Simulation summary

Calculations on the CrTiSiN(112̄0) surface in R3m, No. 160 (t_film = 5.8 Å) with DFT-PBEsol yield a WF of 3.71 eV.

Calculations on lanthanum on the barium site (La_Ba) in barium bismuth iodide (Ba₂BiI) in R3̄m, No. 166 (1 in every 14 substituted) with DFT-PBEsol yield a calculated max. energy gap near E_F of 0.682 eV and a calculated gap between the highest occupied and lowest unoccupied levels of 0.000 eV.

With DFT-PBEsol, we obtain for Tl₂ZrCl₄Br₂ in C2/m, No. 12 a K_0 of 11 GPa.

With DFT-PBEsol, we obtain for the intermetallic BaNiGa₂(112̄0) surface in R3̄m, No. 166 (t_film = 10.4 Å) a calculated energy gap of 0.00 eV.

Calculations on intermetallic TaNbPd₄ in Cmmm, No. 65 with r2SCAN+SOC (remark: doubtful: it includes the strain energy of another functional's geometry) yield an energy relative to the composition-weighted average of TaPd₂ and NbPd₂ in their I4/mmm forms of -0.143 meV atom⁻¹.

Calculations on an atomically thin sheet of PdSe₆I₂ in P1̄, No. 2 (1L) with r2SCAN+D3(BJ)-ATM yield a heat of formation of -0.11 eV atom⁻¹.

Calculations on Sc4P3Se in Pm-3m with DFT-HSE06 yield a density of states within about 0.4 eV of the Fermi energy of 0.177 states/eV per atom, a G_H of 72.16 GPa, a Hill-averaged Young's modulus of 175.7 GPa, a single-crystal elastic constant C11 of 231.6 GPa, a single-crystal elastic constant C12 of 39.48 GPa and a single-crystal elastic constant C44 of 59.52 GPa.

With HISS, we obtain for antiperovskite Ti₃AlC a density of states within about 0.4 eV of the Fermi energy of 0.458 states/eV per atom.

Calculations on a (110)-oriented surface of strontium lanthanum selenide (SrLa₄Se₅) in I4/mmm, No. 139 (t_film = 12.1 Å) with DFT-r2SCAN yield a density of states within about 0.2 eV of the Fermi energy of 0.551 states/eV per atom.

With DFT-PBEsol, we obtain for a (101)-oriented surface of beryllium copper iodide (BeCu₂I₄) in I4̄2m, No. 121 (t_film = 10.5 Å) an IP of 5.27 eV.

Calculations on a (001)-oriented surface of barium zinc chloride (BaZnCl₄) in Pbcn, No. 60 (t_film = 6.8 Å) with vdW-DF2 (remark: doubtful: it includes the strain energy of another functional's geometry) yield an E_surf of 0.24 J/m².

Calculations on iron on the ruthenium site (Fe_Ru) in SrRu₂GeAs in I4mm, No. 107 (1 in every 10 substituted) with DFT-r2SCAN yield a substitution energy of 1.23 eV.

With DFT-HSE06, we obtain for Mg3Y2Au2 in Cmmm a calculated energy gap of 0.00 eV.

Calculations on neutral calcium on the indium site (Ca_In) in calcium indium bismuth nitride (Ca₂InBiN) in P4/mmm, No. 123 (simulation box of 30 atoms) with DFT-PBEsol yield a density of states within about 0.4 eV of the Fermi energy of 0.179 states/eV per atom.

With DFT-HSE06, we obtain for gold on the copper site (Au_Cu) in wurtz-stannite copper zinc silicon sulfide (x_Au = 12.5%) a calculated max. energy gap near E_F of 2.521 eV and a calculated gap between the highest occupied and lowest unoccupied levels of 2.521 eV. Experimentally, undoped Cu2ZnSiS4 (orthorhombic wurtz-stannite, Pmn21) has an optical gap of 3.25 eV (optical band edge).

With DFT-r2SCAN, we obtain for the Ba₂SH₂(112̄0) surface in P3̄m1, No. 164 (t_film = 8.9 Å) an E_surf of 0.54 J/m².

With DFT-PBEsol, we obtain for cadmium on the tungsten site (Cd_W) in tungsten diphosphide in Cmc2₁, No. 36 (1 in every 12 substituted) a density of states within about 0.4 eV of the Fermi energy of 0.231 states/eV per atom.

Calculations on the intermetallic RuCo₂Ni₂(001) surface in C2/m, No. 12 (t_film = 10.6 Å) with DFT-HSE06 yield a calculated energy gap of 0.00 eV.

With DFT-PBEsol, we obtain for intermetallic NbW₄Mo₅ in P4/mmm, No. 123 a density of states within about 0.2 eV of the Fermi energy of 0.584 states/eV per atom, a G_H of 137.0 GPa, a Hill-averaged Young's modulus of 354.6 GPa, a single-crystal elastic constant C11 of 519.4 GPa, a single-crystal elastic constant C12 of 170.7 GPa and a single-crystal elastic constant C13 of 174.5 GPa.

With DFT-PBEsol, we obtain for a film, in (100) orientation, of cerium palladium silicide (CePd₂Si₂) (around 8 angstroms thick, outermost cerium swapped out for lanthanum) a magnetic moment of 0.03 μB/atom.

Calculations on neutral silicon on the rhodium site (Si_Rh) in zirconium rhodium silicide (Zr₂Rh₃Si) in R3̄m, No. 166 (24-atom supercell, elemental reference states) with DFT-HSE06 (remark: doubtful: it includes the strain energy of another functional's geometry) yield a formation energy E_f of 0.70 eV.

Calculations on the CrB-type strontium monogermanide(001) surface (t_film = 18.6 Å) with r2SCAN+SOC yield a WF of 2.74 eV.

Calculations on ruthenium dioxide in P4₂/mnm, No. 136 with r2SCAN+D3(BJ)-ATM yield a density of states within about 0.4 eV of the Fermi energy of 0.617 states/eV per atom.

Calculations on palladium silicide in P4/nmm, No. 129 with DFT-r2SCAN yield a heat of formation of -0.62 eV atom⁻¹. When Pd2Si (P-62m) is measured, the formation enthalpy is -240 kJ/mol, or -0.828 eV/atom (298 K).

Calculations on a (001) film of MoIr2 (about 11 Å thick ({0001} on the underlying hexagonal axes)) with DFT-PBEsol yield a WF of 5.12 eV.

Calculations on a (101̄0)-oriented surface of rubidium potassium iodide (RbK₂I₃) in P3̄m1, No. 164 (t_film = 13.1 Å) with DFT-r2SCAN yield an electron affinity χ of 1.63 eV.

Calculations on gallium on the aluminum site (Ga_Al) (site 3 of 4) in intermetallic NbMoCoAl₉ in P312, No. 149 (1 in every 27 substituted) with DFT-HSE06 yield a substitution energy of 0.35 eV.

Calculations on TaMoGe₂Si₂ in Amm2, No. 38 with DFT-HSE06 yield a density of states within about 0.4 eV of the Fermi energy of 0.236 states/eV per atom.

Calculations on a (112̄0)-oriented surface of scandium tin bismuth nitride (Sc₄SnBiN₂) in P6̄m2, No. 187 (t_film = 6.6 Å) with DFT-r2SCAN yield an E_surf of 1.22 J/m².

With DFT-r2SCAN, we obtain for a (100)-oriented surface of cesium rubidium fluoride (CsRb₄F₅) in C2/m, No. 12 (t_film = 11.6 Å) an electron affinity χ of 0.74 eV.

Calculations on the (100) surface of TaNiSi in Pnma (12.3 Å film) with DFT-PBEsol yield a density of states within about 0.2 eV of the Fermi energy of 0.809 states/eV per atom.

With SCAN+rVV10, we obtain for the (110) surface of IrCoPtAl in P4mm (5.9 Å film) a WF of 5.04 eV.